formula; symmetry; system; theory; remark; result
α-cristobalite SiO₂(101) surface with 4.9 Si-CH₃ groups per nm²; -; "O atom (in CO2; bonded to C, and to Si of the surface) of reacted CO2 (turned into C2H3O2 (with CH3 from the slab, on Si)), at a coverage of 0.61/nm²"; PBEsol ΔSCF on r2SCAN+rVV10 geometries; "not checked against measurements; other products may be lower"; ΔBE(O 1s) vs. O bonded to C in CO₂(g) -3.49 eV
elementary step CH₃C(C)CH* + O* → CH₃C(C)C* + OH* on Ru(0001); -; -; optB88-vdW//rev-vdW-DF2; the same calculation in rev-vdW-DF2 missed its lab check; reaction barrier referenced to the separately adsorbed reactants 1.82 eV
pristine surface of amorphous InGaZnO₄; -; "F atom (in a molecule with no bond to the surface; bonded to Cl; 2.0 Å above the adsorbate-free surface's top heavy atom) of intact adsorbed ClF3, at a coverage of 0.86/nm²"; r2SCAN ΔSCF on r2SCAN+rVV10 geometries; "not checked against measurements; one small patch, and a learned potential made the glass; partly dissociated, with a bond stretched by over 18%; at best metastable, as a reacted form is lower"; initial-state part of the F 1s shift (relative to F bonded to Cl in gaseous ClF3, 1.61 Å from its heavy neighbour) -1.46 eV
amorphous indium gallium zinc oxide with an atomic ratio of In:Ga:Zn = 2:1:1; -; "O atom (bonded to 3 In and 1 Zn; 3.82 Å from the defect) at an O vacancy holding one H (charge +1; as H on metal; the missing O was bonded to 1 In, 1 Ga and 2 Zn; nearest metals In at 1.9 Å, Zn at 2.0 Å, Zn at 2.1 Å, Ga at 2.2 Å and Ga at 3.6 Å)"; DFT-r2SCAN; "such values missed their lab check; a learned potential made the glass"; "NQCC C_Q for ¹⁷O -3.26 MHz; asymmetry parameter of the nuclear quadrupole interaction 0.39"
Y/P co-doped tetragonal HfO₂ (P42/nmc) with 9.38% Y and 9.38% P on the cation sites; -; unstressed, disorder represented by a single Hf₂₆Y₃P₃O₆₄ quasirandom cell; r2SCAN+rVV10; "the tetragonal cell is distorted, and is tetragonal only on average; the cell is held, and may deform if free"; "average Z*_Born(Y) 3.97 e; average Z*_Born(Hf) 5.19 e; average Z*_Born(P) 4.07 e; average Z*_Born(O) -2.48 e"
the gas-phase abstraction SiCl(CH3)3 + H → Si(CH3)3 + HCl; -; -; r2SCAN-D4//ωB97X-D3(BJ); -; enthalpy change from reactants to products at 298 K 56.5 kJ mol⁻¹
Sn_Si defect in the topmost plane of the Si-terminated (011) surface of PtSi; -; cell edges b₀ < a₀ < c₀; r2SCAN+rVV10 on rescaled rev-vdW-DF2 geometries; the same calculation in rev-vdW-DF2 missed its lab check on pure metals; "formation energy of substitutional Sn on the Si site (relative to bulk solid α-Sn and Si) -0.62 eV; segregation energy relative to the equivalent site 5.1 Å below the surface (negative if this site is favored) -1.56 eV"
bond scission in HfI₃* yielding HfI₂* + I* on Si-terminated HfSi(210) (axes chosen so that b < c < a); -; -; optB88-vdW//rev-vdW-DF2; "the same calculation in rev-vdW-DF2 missed its lab check; the top lies below the separated reactants or products"; activation energy from the adsorbed reactant 0.50 eV
HZO; Pc; hydrogen at an interstitial site, total magnetization (μB): 1 for q = 0, 0 for q = -1; DFT-HSE06; "one charge is never the lowest (negative U); a lower electronic state was found; such values missed their lab check"; "Franck–Condon energy EFC in final charge state 0, from the ground-state geometry of initial charge state -1 2.05 eV; Franck–Condon energy EFC in final charge state -1, from the ground-state geometry of initial charge state 0 3.20 eV"
β-Ga₂O₃ (C2/m) with substitutional Zr_Ga at a concentration of 3.2×10²¹ cm⁻³ (8.33% of Ga sites); -; periodically repeated neutral dopants, site with 6 O neighbors, r2SCAN lattice constants of the pristine host, no SOC; DFT-r2SCAN; the same calculation in HSE06 missed its lab check; "a-axis optical mass m*_opt (undoped host, rigid bands, same electron concentration) 0.625 m₀; Drude optical mass parallel to b for the undoped host bands rigidly filled with the same number of conduction electrons 0.583 m₀; m_opt along c* of the pristine host under rigid-band electron doping to the same carrier concentration 0.574 m₀"
gaseous V(NCO)4; -; -; PBE0-D3(BJ); -; "dipole moment of the molecule, μ 0.00 D; HOMO level -7.59 eV; calculated HOMO–LUMO gap 2.91 eV; vibrational zero-point energy 140.5 kJ mol⁻¹; standard-state entropy at 298 K 532 J/(mol K); calculated harmonic wavenumber of the strongest IR absorption band 2320 1/cm"
β-gallium(III) oxide; -; hafnium substituting for gallium, octahedrally coordinated Ga site, q = +1, defect density 1e20 cm⁻³, without phonon-carrier scattering, orientation-averaged; PBEsol (partly with r2SCAN force constants) + T-matrix and Boltzmann transport; "the same calculation in r2SCAN missed its lab check on dopants that give free carriers; the defect's scattering is probably a little low"; "phonon thermal conductivity at 200 K 20.0 W/mK; phonon thermal conductivity at 400 K 10.1 W/mK; phonon thermal conductivity at 600 K 6.91 W/mK"
gaseous ZrCl2(NH2)2; -; name: diamidodichlorozirconium; ωB97X-D3(BJ); -; "r(Zr-Cl) (center to ligand) 2.360 Å; r(Zr-N) (center to ligand) 2.012 Å; Cl–Zr–Cl angle 113 degrees; minimum Cl-Zr-N angle 109 degrees; ∠(Cl–Zr–N)_max 110 degrees; N–Zr–N angle 105 degrees"
the reaction Mo((CH3)3CN)2(N(CH3)2)* → Mo((CH3)3CN)(N(CH3)2)* + (CH3)3CN* on Mo/N-terminated β-Mo2N(001); -; -; optB88-vdW//rev-vdW-DF2; "the same calculation in rev-vdW-DF2 missed its lab check; the program warned about an electronic state; the barrier may be too low, as DFT didn't follow the whole path"; activation energy from the adsorbed reactant 1.05 eV
substrate-free HfO₂ film 6 cation layers thick, cut parallel to the (100) plane of the antipolar Pbca crystal; -; hkl in the 10.0 × 5.2 × 5.0 Å cell setting, O → 2 F substitution at a coverage of 1 per 26 Å² on each surface; r2SCAN+rVV10; "not checked against measurements; the k-mesh can miss a band edge"; "ionisation energy (mean of both faces) 9.06 eV; electron affinity χ (two-surface average) 4.21 eV; calculated band gap Eg (counting any surface states) 4.84 eV"
diamond cubic silicon; Fd3̄m; substitutional iridium dopant, neutral charge state with 1 unpaired electron; DFT-PBEsol; rough, as its electronic state depends on the k-points; "nearest-neighbor Ir–Si distance 2.30 Å; Ir–Si stretching force constant for the nearest Si atom 11.6 eV/Å²; distance from Ir to each of its 2nd to 4th closest Si neighbours 2.31 Å; Ir–Si stretching force constant for the 2nd to 4th nearest Si atoms 10.6 eV/Å²"
a free-standing (011) film of 8 cation layers cut from polar orthorhombic (Pca21) ZrO2; -; polar axis c, 1×2 cell, with 1 × (F⁻ added on the positive face and O replaced by F on the negative face) per 76 Å² cell; r2SCAN+rVV10; "not checked against measurements; it may have no barrier to the lower form; only metastable"; interlayer spacing between cation layers 7 and 8 (numbered from the positively polarized surface) 1.559 Å
substitutional Ga on the S site in freestanding GaS monolayer; -; -; dielectric-dependent range-separated hybrid r2SCAN; "the defect holds the carrier little better than the perfect sheet does; such values missed their lab check"; "(-2/-1) defect level above the top of the valence band 4.44 eV; (-2/-1) defect level below the bottom of the conduction band -0.14 eV; (-1/-2) charge transition level relative to the vacuum level -2.90 eV"
amorphous In-Ga-Zn oxide (In:Ga:Zn = 1:4:1); -; Ga atom (bonded to 4 O at 1.84 to 1.90 Å), defect-free, quenched sample 1; LAK on r2SCAN geometries; "such values missed their lab check; a learned potential made the glass; the sign means little, as η is near 1"; ⁷¹Ga quadrupolar coupling constant C_Q -15.5 MHz
bare RuAl(110); -; "C atom (bonded to 3 H and C; 4.0 Å above the adsorbate-free surface's top heavy atom) of intact adsorbed Si(OEt)4, coverage 1.00 per nm²"; RPBE ΔSCF on r2SCAN+rVV10 geometries; "its lab check passed, but had no case like this; at best metastable, as a reacted form is lower; the hole is probably overscreened in this small cell; a charge-transfer final state, so the main line may lie higher"; binding energy Eb of the carbon 1s level with respect to the Fermi energy after calibration to one experimental line 285.07 eV
free-standing 2H-WS₂ monolayer containing Mo_W beside V_S; -; -; dielectric-dependent range-separated hybrid r2SCAN; -; "preferred charge state when the Fermi level lies at the middle of the band gap 0.00 e; upper end of the range of stable charges 0.00 e; minimum stable charge state -1 e"
β-phase ZrF₄(100); -; reaction Zr* + 4 F* + 4 H2(g) → Zr vacancy + ZrH4(g) + 4 HF(g) at a top Zr atom (originally bonded to 6 F), surface area of 1.54 nm² per cell; ωB97M-V//r2SCAN+rVV10; r2SCAN+rVV10 missed its lab check on which materials etch; overall reaction energy per removed atom 12.67 eV
zeta-niobium(V) oxide; -; zirconium substituting for niobium, μi = μi(pure element) for every species; DFT-HSE06; "a hybrid suits this metal reservoir poorly; not checked against measurements"; "energy of defect formation with the Fermi level at the gap centre -0.71 eV; favoured charge state with the Fermi energy at the middle of the band gap -1 e; E_form at the VBM (q = -1) 1.38 eV"
polar orthorhombic (Pca21) HfO2 with Ce on 6.25% of the cation sites; -; (001) film at +2% biaxial strain, one quasi-random Hf30Ce2O64 cell; DFT-r2SCAN; not checked against measurements; "mean static dielectric constant at fixed strain 25.7; static dielectric constant normal to the film at fixed strain 26.2; average high-frequency dielectric constant ε∞ 4.85; static dielectric constant for E ∥ a (long axis), clamped cell 21.4; b-axis static k value at fixed strain 29.7; static relative permittivity εr along the polar c-axis at constant strain 26.2"